Simulation summary

Y3Ni2 (Cmmm) by r2SCAN => field gradient Vzz (Ni) -3.37 ×10²¹ V/m², field gradient's asymmetry (Ni) 0.00, quadrupole coupling size (Ni) 13.2 MHz, highest NQR line (Ni) 6.60 MHz
NbCoAu (Cmcm) by r2SCAN => field gradient Vzz (Nb) 2.37 ×10²¹ V/m², field gradient's asymmetry (Nb) 0.11, quadrupole coupling size (Nb) 18.3 MHz, highest NQR line (Nb) 3.06 MHz, field gradient Vzz (Co) 2.91 ×10²¹ V/m², field gradient's asymmetry (Co) 0.44
Sr2NiAl4Ge2 (I4/mmm) by r2SCAN => field gradient Vzz (Sr) 3.04 ×10²¹ V/m², field gradient's asymmetry (Sr) 0.00, quadrupole coupling size (Sr) 22.4 MHz, highest NQR line (Sr) 3.74 MHz, field gradient Vzz (Ni) -0.60 ×10²¹ V/m², field gradient's asymmetry (Ni) 0.00
LaAuZnGe2 (I-4m2) by r2SCAN => field gradient Vzz (La) 1.63 ×10²¹ V/m², field gradient's asymmetry (La) 0.00, quadrupole coupling size (La) 8.11 MHz, highest NQR line (La) 1.74 MHz, field gradient Vzz (Zn) -3.48 ×10²¹ V/m², field gradient's asymmetry (Zn) 0.00
NbFeNi (Imma) by r2SCAN => field gradient Vzz (Nb) -1.50 ×10²¹ V/m², field gradient's asymmetry (Nb) 0.59, quadrupole coupling size (Nb) 11.6 MHz, highest NQR line (Nb) 1.87 MHz, field gradient Vzz (Fe) -4.05 ×10²¹ V/m², field gradient's asymmetry (Fe) 0.25
HfZr2Sb2 (P4/mbm) by r2SCAN => field gradient Vzz (Hf) -8.69 ×10²¹ V/m², field gradient's asymmetry (Hf) 0.00, quadrupole coupling size (Hf) 708 MHz, highest NQR line (Hf) 152 MHz, field gradient Vzz (Zr) -3.59 ×10²¹ V/m², field gradient's asymmetry (Zr) 0.85
PtSnBi3 (C2/m) by r2SCAN+rVV10 => field gradient Vzz (Sn) 24.9 ×10²¹ V/m², field gradient's asymmetry (Sn) 0.06
Sr5Cu2Zn5 (C2/m) by r2SCAN => field gradient Vzz (Cu) 3.58 ×10²¹ V/m², field gradient's asymmetry (Cu) 0.12, quadrupole coupling size (Cu) 19.1 MHz, highest NQR line (Cu) 9.55 MHz
Y2N (P-3m1) by r2SCAN+rVV10 => field gradient Vzz (Y) -1.12 ×10²¹ V/m², field gradient's asymmetry (Y) 0.00, field gradient Vzz (N) 0.17 ×10²¹ V/m², field gradient's asymmetry (N) 0.00, quadrupole coupling size (N) 0.083 MHz, highest NQR line (N) 0.062 MHz
TlYMgCl6 (P-31c) by r2SCAN+rVV10 => field gradient Vzz (Tl) -2.30 ×10²¹ V/m², field gradient's asymmetry (Tl) 0.00, field gradient Vzz (Y) 1.15 ×10²¹ V/m², field gradient's asymmetry (Y) 0.00, field gradient Vzz (Mg) -0.117 ×10²¹ V/m², field gradient's asymmetry (Mg) 0.00
NaTlBe2F6 (C2/c) by r2SCAN => field gradient Vzz (Be) -0.43 ×10²¹ V/m², field gradient's asymmetry (Be) 0.42, quadrupole coupling size (Be) 0.549 MHz, highest NQR line (Be) 0.283 MHz
Ba2Zn4Sn3Bi (P-4m2) by r2SCAN => field gradient Vzz (Ba) 3.25 ×10²¹ V/m², field gradient's asymmetry (Ba) 0.45, quadrupole coupling size (Ba) 18.6 MHz, highest NQR line (Ba) 9.58 MHz, field gradient Vzz (Bi) -56.1 ×10²¹ V/m², field gradient's asymmetry (Bi) 0.00
TiFe4Ga (F-43m) by r2SCAN => field gradient Vzz (Ti) 0.00 ×10²¹ V/m², field gradient Vzz (Fe) -8.66 ×10²¹ V/m², field gradient's asymmetry (Fe) 0.00, field gradient Vzz (Ga) 0.00 ×10²¹ V/m²
BiTiNbO6 (P-31c) by r2SCAN => field gradient Vzz (O) 3.54 ×10²¹ V/m², field gradient's asymmetry (O) 0.28, quadrupole coupling size (O) 2.19 MHz, highest NQR line (O) 0.647 MHz
LiMn3(PO4)3 (C2/c) by r2SCAN+U => field gradient Vzz (Li) 0.21 ×10²¹ V/m², field gradient's asymmetry (Li) 0.58, quadrupole coupling size (Li) 0.208 MHz, highest NQR line (Li) 0.110 MHz
Cr(PO4)F (C2/c) by r2SCAN+U => field gradient Vzz (F) 14.3 ×10²¹ V/m², field gradient's asymmetry (F) 0.38
C9H19B10N (P-1) by r2SCAN+rVV10 => field gradient Vzz (N) -9.59 ×10²¹ V/m², field gradient's asymmetry (N) 0.26, quadrupole coupling size (N) 4.74 MHz, highest NQR line (N) 3.87 MHz
BaInGe2Se6 (C2/c) by r2SCAN+rVV10 => field gradient Vzz (Ba) 9.16 ×10²¹ V/m², field gradient's asymmetry (Ba) 0.41, quadrupole coupling size (Ba) 52.3 MHz, highest NQR line (Ba) 26.9 MHz, field gradient Vzz (In) -4.99 ×10²¹ V/m², field gradient's asymmetry (In) 0.75
ScRhGa2 (Cmcm) by r2SCAN => field gradient Vzz (Sc) -2.95 ×10²¹ V/m², field gradient's asymmetry (Sc) 0.73, quadrupole coupling size (Sc) 15.7 MHz, highest NQR line (Sc) 3.18 MHz, field gradient Vzz (Rh) 4.05 ×10²¹ V/m², field gradient's asymmetry (Rh) 0.88
SrIr2Zn5 (Immm) by r2SCAN => field gradient Vzz (Sr) 8.34 ×10²¹ V/m², field gradient's asymmetry (Sr) 0.10, quadrupole coupling size (Sr) 61.5 MHz, highest NQR line (Sr) 10.2 MHz
BaGa2Si2 (Cmcm) by r2SCAN => field gradient Vzz (Ba) -2.52 ×10²¹ V/m², field gradient's asymmetry (Ba) 0.20, quadrupole coupling size (Ba) 14.4 MHz, highest NQR line (Ba) 7.24 MHz, field gradient Vzz (Ga) 2.77 ×10²¹ V/m², field gradient's asymmetry (Ga) 0.01
SrZn2Sn2 (I4/mmm) by r2SCAN => field gradient Vzz (Sr) 1.48 ×10²¹ V/m², field gradient's asymmetry (Sr) 0.00, quadrupole coupling size (Sr) 10.9 MHz, highest NQR line (Sr) 1.82 MHz, field gradient Vzz (Zn) -4.80 ×10²¹ V/m², field gradient's asymmetry (Zn) 0.00
MgAu7 (Fm-3m) by r2SCAN => field gradient Vzz (Mg) 0.00 ×10²¹ V/m²
Ca2ZnN (Cmcm) by r2SCAN => field gradient Vzz (Zn) -6.44 ×10²¹ V/m², field gradient's asymmetry (Zn) 0.17, quadrupole coupling size (Zn) 19.0 MHz, highest NQR line (Zn) 5.66 MHz, field gradient Vzz (N) -1.00 ×10²¹ V/m², field gradient's asymmetry (N) 0.99
CsAu2PSe4 (I222) by r2SCAN+rVV10 => field gradient Vzz (Se) 43.4 ×10²¹ V/m², field gradient's asymmetry (Se) 0.86
Mg2Ag6Sn (C2/m) by r2SCAN => field gradient Vzz (Mg) 0.21 ×10²¹ V/m², field gradient's asymmetry (Mg) 0.23, quadrupole coupling size (Mg) 0.995 MHz, highest NQR line (Mg) 0.295 MHz, field gradient Vzz (Sn) 6.86 ×10²¹ V/m², field gradient's asymmetry (Sn) 0.44
C12H17ClN2OS (P-1) by r2SCAN+rVV10 => field gradient Vzz (O) 14.5 ×10²¹ V/m², field gradient's asymmetry (O) 0.71, quadrupole coupling size (O) 8.95 MHz, highest NQR line (O) 2.48 MHz, field gradient Vzz (S) -21.6 ×10²¹ V/m², field gradient's asymmetry (S) 0.90
Y2Pd5Sn2 (P4/mmm) by r2SCAN => field gradient Vzz (Sn) 9.73 ×10²¹ V/m², field gradient's asymmetry (Sn) 0.00
Ca2Pt4ZnSi3 (P-4m2) by r2SCAN => field gradient Vzz (Ca) 1.09 ×10²¹ V/m², field gradient's asymmetry (Ca) 0.33, quadrupole coupling size (Ca) 1.07 MHz, highest NQR line (Ca) 0.227 MHz, field gradient Vzz (Zn) 2.47 ×10²¹ V/m², field gradient's asymmetry (Zn) 0.00
Zr5CSb3 (P6_3/mcm) by r2SCAN => field gradient Vzz (C) -0.66 ×10²¹ V/m², field gradient's asymmetry (C) 0.00, field gradient Vzz (Sb) -15.1 ×10²¹ V/m², field gradient's asymmetry (Sb) 0.89, quadrupole coupling size (Sb) 198 MHz, highest NQR line (Sb) 53.4 MHz
RbNbBr3Cl3 (R3m) by r2SCAN+rVV10 => field gradient Vzz (Rb) 0.35 ×10²¹ V/m², field gradient's asymmetry (Rb) 0.00, quadrupole coupling size (Rb) 1.14 MHz, highest NQR line (Rb) 0.571 MHz, field gradient Vzz (Nb) 0.095 ×10²¹ V/m², field gradient's asymmetry (Nb) 0.00
MgSnO3 (R3c) by r2SCAN => field gradient Vzz (Mg) 0.80 ×10²¹ V/m², field gradient's asymmetry (Mg) 0.00, quadrupole coupling size (Mg) 3.87 MHz, highest NQR line (Mg) 1.16 MHz, field gradient Vzz (Sn) 2.49 ×10²¹ V/m², field gradient's asymmetry (Sn) 0.00